Computed values

When Nb substituting for Ta (site 1 of 2) in Ta2MoSi2C5 (P3m1) (25% Nb) is calculated with r2SCAN, the DOS near EF (about ±0.4 eV) is 0.421 states/eV per atom.

When the point defect N_O (site 1 of 4) in Ru3Ba4O10 (Cmce, No. 64) (1/20 substitution) is calculated with HSE06, the total spin moment ms of the cell is 5 Bohr magnetons and the max. atomic spin moment ms is 0.778 Bohr magnetons.

We ran optB88-vdW on Cd substituting for Al (next to 6 Al and 6 Rh) in Rh2Al5 (P63/mmc) (1 in 20) (remark: doubtful: it includes the strain energy of another functional's geometry) and found that its substitution energy is 1.68 eV.

We ran HSE06 on the point defect Ga_Pt (4-fold site) in Pt3IrLa2Si4 (P-4m2, No. 115) (1/12 substitution) and found that its DOS near EF (about ±0.4 eV) is 0.365 states/eV per atom.

We ran r2SCAN on the neutral point defect Ga_i in Ga2Ni4YLa (P-6m2, No. 187) (32 atoms/cell) and found that its largest host-atom relaxation distance is 2.657 angstrom.

We ran PBEsol on the (100) FeMoBaP2 surface (I-4m2, No. 119) (film thickness 7.7 Å) and found that its net magnetization is 0.34 μB per atom.

When the (110) surface of RuPtNi2Al2 (P4mm) (9.9 Å film) is calculated with LDA, the DOS near EF (about ±0.2 eV) is 0.886 states/eV per atom.

When the (110) Ag3RbTe2 surface (C2/m, No. 12) (film thickness 8.7 Å) is calculated with HSE06, the ionization potential (IP) is 4.18 eV.

When As substituting for S in NpOS (P4/nmm) (1 in 8) is calculated with HSE12s, the total spin moment ms of the cell is 23.03 Bohr magnetons and the max. atomic spin moment ms is 2.812 Bohr magnetons.

When the (10-10) surface of V4In2CN (P-3m1) (5.2 Å film) is calculated with PBEsol, the net magnetization is 0.32 μB per atom.

When ordered TiIrSi0.5Ge0.5 (Pmn2_1, No. 31) is calculated with BEEF-vdW (remark: doubtful: it includes the strain energy of another functional's geometry), the TiIrSi–TiIrGe mixing energy (Pnma endmembers as reference) is 3.354 meV/atom.

When Sc substituting for Fe in FeSi2 (P4/mmm) (25% Sc) is calculated with LDA, the DOS near EF (about ±0.4 eV) is 0.717 states/eV per atom, the spin polarisation in the vicinity of the Fermi level is 15.56 %, the total spin moment ms of the cell is 3.017 Bohr magnetons and the max. atomic spin moment ms is 0.847 Bohr magnetons.

When the neutral point defect V_Ba (20-fold site) in Cu2Pt7Ba3 (R-3m, No. 166) (36 atoms/cell) is calculated with r²SCAN+SOC, the DOS near EF (about ±0.4 eV) is 0.465 states/eV per atom.

When an ultrathin sheet of HfSTe (P3m1, No. 156) (2-layer stack) is calculated with LDA, the DOS near EF (about ±0.2 eV) is 0.221 states/eV per atom.

When the (110) surface of HfNH (F-43m) (8.7 Å film) is calculated with sX-LDA, the electron affinity is 3.07 eV.

When the neutral point defect V_Sb (site 2 of 3) in AuPd3La2Sb4 (P-4m2, No. 115) (30 atoms/cell) is calculated with r2SCAN, the DOS near EF (about ±0.4 eV) is 0.383 states/eV per atom.

When the (11-20) Mo3TaTi2 surface (P3m1, No. 156) (film thickness 9.1 Å) is calculated with r2SCAN, the mean NN distance is 2.649 angstrom, the extent of the slab's atomic coordinates along the surface normal is 6.923 angstrom and the minimum atomic pair distance r_min is 2.623 angstrom.

When the point defect W_Nb (8-fold site) in Ru7Nb6Ta (P-1, No. 2) (1/12 substitution) is calculated with PBEsol, the DOS near EF (about ±0.4 eV) is 0.640 states/eV per atom.

When the point defect S_O in ruthenium(VI) oxide (RuO3) (P6_322, No. 182) (1/18 substitution) is calculated with r2SCAN, the DOS near EF (about ±0.4 eV) is 0.484 states/eV per atom.

When Rh substituting for Cr in AlB2-type CrB2 (P6/mmm) (1 in 8) is calculated with PBEsol (remark: doubtful), the DOS near EF (about ±0.4 eV) is 0.557 states/eV per atom, the spin polarisation in the vicinity of the Fermi level is 32.96 %, the total spin moment ms of the cell is 7.41 Bohr magnetons and the max. atomic spin moment ms is 1.509 Bohr magnetons.

We ran r2SCAN on the (101) PtTe surface (P4_2/mmc, No. 131) (film thickness 13.6 Å) and found that its mean NN distance is 2.566 angstrom, its extent of the slab's atomic coordinates along the surface normal is 11.60 angstrom and its minimum atomic pair distance r_min is 2.500 angstrom.

When the (100) surface of β-RbCrCl3 (C2/m) (18.0 Å film) is calculated with r2SCAN (remark: not the ground state), the surface energy is 0.14 J/m^2.

When the (110) tetragonal AISe surface (film thickness 10.7 Å) is calculated with SCAN, the calculated VBM–CBM gap is 1.27 eV. In experiments on bulk AgInSe2 (chalcopyrite, I-42d), the band gap is 1.24 eV (direct).

When the (110) SnNiPtSc surface (F-43m, No. 216) (film thickness 6.8 Å) is calculated with SOGGA, the work function is 3.98 eV.

We ran r2SCAN on a neutral Au-on-Mg antisite in Mg2Au2Ag (P4/mbm) (30-atom cell, from the pure elements) and found that its formation energy E_f is 1.06 eV.

We ran r²SCAN+D3(BJ) on a sheet of β-InSe (P63/mmc) (2 layers) and found that its mean NN distance is 2.644 angstrom, its thickness between the outermost atoms is 13.84 angstrom and its mean interlayer spacing ⟨d⟩ is 8.507 angstrom.

We ran r2SCAN on the (110) surface of VW3 (Fm-3m) (6.6 Å film) and found that its mean NN distance is 2.660 angstrom, its extent of the slab's atomic coordinates along the surface normal is 4.312 angstrom and its minimum atomic pair distance r_min is 2.653 angstrom.

When a (101) surface slab of CuIrRu (~10 Å thick, outermost Cu replaced by Ag) is calculated with HSE06, the DOS near EF (about ±0.2 eV) is 0.658 states/eV per atom.

We ran r2SCAN on Ga2CuNi3Zr2 (P3m1, No. 156) and found that its E_f is -0.56 eV atom⁻¹.

We ran r²SCAN+D3(BJ)-ATM on the neutral point defect Sn_Ge (site 2 of 2) in ordered Sn0.5Ge0.2Si0.3 (Imm2, No. 44) (30 atoms/cell) and found that its DOS near EF (about ±0.4 eV) is 0.090 states/eV per atom.

We ran r2SCAN on the (010) PtLa2Si2 surface (C2/m, No. 12) (film thickness 4.3 Å) and found that its work function is 2.37 eV.

We ran r²SCAN+rVV10 on PtSnTe2S2 (P-1, No. 2) and found that its volume is 25.2 Å³/atom.